DFT (PBEsol) run on intermetallic Co2Pt, thin film exposing the (110) face, ~7 Å thick ({100} of the parent cubic lattice), outermost Co replaced by Fe finished: average nearest-neighbor distance = 2.452 Å, distance between the outermost atomic planes = 5.683 Å, shortest interatomic distance between a substituted site and the remainder of the film = 2.389 Å
DFT (r2SCAN) run on (100)-oriented Ga2InN2As surface (#44), 6.9 Å thin film finished: average nearest-neighbor distance = 2.032 Å, height difference between the highest and lowest nuclei in the film = 5.962 Å, smallest interatomic separation = 1.907 Å
DFT (r2SCAN) run on (001)-oriented intermetallic La2Rh2Zn surface (#15), 3.8 Å thin film finished: average nearest-neighbor distance = 2.439 Å, height difference between the highest and lowest nuclei in the film = 2.770 Å, smallest interatomic separation = 2.421 Å
DFT (r2SCAN) run on (010)-oriented intermetallic Pd2Ni surface (#71), 9.2 Å thin film finished: average nearest-neighbor distance = 2.592 Å, height difference between the highest and lowest nuclei in the film = 7.258 Å, smallest interatomic separation = 2.561 Å
DFT (r2SCAN) run on Mo3Co2NiSi3 (molybdenum cobalt nickel silicide) (#156), (11-20) surface plane, 7.6 Å thin film finished: average nearest-neighbor distance = 2.294 Å, height difference between the highest and lowest nuclei in the film = 6.049 Å, smallest interatomic separation = 2.195 Å
DFT (PBEsol) run on (110)-oriented rock-salt neptunium monotelluride surface, 6.5 Å thin film finished: average nearest-neighbor distance = 3.010 Å, height difference between the highest and lowest nuclei in the film = 4.597 Å, smallest interatomic separation = 2.961 Å
DFT (PBEsol) run on intermetallic AuBi, thin film exposing the (10-10) face, approx. thickness 12 Å, Pb instead of the outermost Bi finished: average nearest-neighbor distance = 2.835 Å, distance between the outermost atomic planes = 10.29 Å, shortest interatomic distance between a substituted site and the remainder of the film = 2.921 Å
DFT (r2SCAN) run on (11-20)-oriented intermetallic ZrAuIn surface (#186), 4.6 Å thin film finished: average nearest-neighbor distance = 2.864 Å, height difference between the highest and lowest nuclei in the film = 3.158 Å, smallest interatomic separation = 2.852 Å
DFT (r2SCAN) run on (110)-oriented intermetallic Ti5Rh4Pt surface (#123), 6.1 Å thin film finished: average nearest-neighbor distance = 2.603 Å, height difference between the highest and lowest nuclei in the film = 4.646 Å, smallest interatomic separation = 2.513 Å
DFT (r2SCAN) run on SrCuCo2F8 (strontium copper cobalt fluoride) (#65), (010) surface plane, 10.8 Å thin film finished: average nearest-neighbor distance = 2.033 Å, height difference between the highest and lowest nuclei in the film = 9.740 Å, smallest interatomic separation = 1.955 Å
DFT (r2SCAN) run on (001)-oriented intermetallic CrCuAl surface (#129), 8.4 Å thin film finished: average nearest-neighbor distance = 2.437 Å, height difference between the highest and lowest nuclei in the film = 7.063 Å, smallest interatomic separation = 2.355 Å
DFT (r2SCAN) run on barium cobaltite (BaCoO3) (#63), (100) surface plane, 8.5 Å thin film finished: average nearest-neighbor distance = 1.999 Å, height difference between the highest and lowest nuclei in the film = 8.290 Å, smallest interatomic separation = 1.799 Å
DFT (r2SCAN) run on HfCuGe2 (P4/nmm), (100) surface, 9.4 Å film finished: average nearest-neighbor distance = 2.545 Å, height difference between the highest and lowest nuclei in the film = 7.754 Å, smallest interatomic separation = 2.329 Å
DFT (r2SCAN) run on (101)-oriented intermetallic MgSc4Zr surface (#123), 12.4 Å thin film finished: average nearest-neighbor distance = 3.109 Å, height difference between the highest and lowest nuclei in the film = 11.29 Å, smallest interatomic separation = 3.005 Å
DFT (r2SCAN) run on (110)-oriented intermetallic TiV2Ru surface (#216), 8.5 Å thin film finished: average nearest-neighbor distance = 2.500 Å, height difference between the highest and lowest nuclei in the film = 6.516 Å, smallest interatomic separation = 2.409 Å
DFT (r2SCAN) run on (110)-oriented intermetallic Zr2Co2Sn surface (#65), 14.9 Å thin film finished: average nearest-neighbor distance = 2.552 Å, height difference between the highest and lowest nuclei in the film = 13.63 Å, smallest interatomic separation = 2.472 Å
DFT (r2SCAN) run on (110)-oriented intermetallic Hf2Nb2Zn surface (#139), 9.4 Å thin film finished: average nearest-neighbor distance = 2.806 Å, height difference between the highest and lowest nuclei in the film = 7.188 Å, smallest interatomic separation = 2.702 Å
DFT (PBEsol) run on (110)-oriented intermetallic HfIrCoIn surface (#216), 4.5 Å thin film finished: average nearest-neighbor distance = 2.495 Å, height difference between the highest and lowest nuclei in the film = 2.821 Å, smallest interatomic separation = 2.378 Å
DFT (PBEsol) run on intermetallic Pd8In, thin film exposing the (110) face, ~12 Å thick ({100} of the parent cubic lattice), outermost Pd replaced by Ni finished: average nearest-neighbor distance = 2.611 Å, distance between the outermost atomic planes = 9.296 Å, shortest interatomic distance between a substituted site and the remainder of the film = 2.525 Å
hybrid DFT (HSE06) run on (110)-oriented intermetallic ScTaCo2Bi2 surface (#31), 7.7 Å thin film finished: average nearest-neighbor distance = 2.482 Å, height difference between the highest and lowest nuclei in the film = 7.037 Å, smallest interatomic separation = 2.303 Å
DFT (r2SCAN) run on PdZnF6 (palladium zinc fluoride) (#148), (11-20) surface plane, 10.0 Å thin film finished: average nearest-neighbor distance = 1.912 Å, height difference between the highest and lowest nuclei in the film = 9.623 Å, smallest interatomic separation = 1.870 Å
DFT (r2SCAN) run on AuSnAs (gold tin arsenide) (#156), (11-20) surface plane, 7.8 Å thin film finished: average nearest-neighbor distance = 2.649 Å, height difference between the highest and lowest nuclei in the film = 5.869 Å, smallest interatomic separation = 2.585 Å
DFT (r2SCAN) run on (100)-oriented CaNaClBr2 surface (#63), 8.2 Å thin film finished: average nearest-neighbor distance = 2.746 Å, height difference between the highest and lowest nuclei in the film = 6.988 Å, smallest interatomic separation = 2.640 Å
DFT (r2SCAN) run on SrCuSb (strontium copper antimonide) (#194), (11-20) surface plane, 4.5 Å thin film finished: average nearest-neighbor distance = 2.679 Å, height difference between the highest and lowest nuclei in the film = 2.501 Å, smallest interatomic separation = 2.498 Å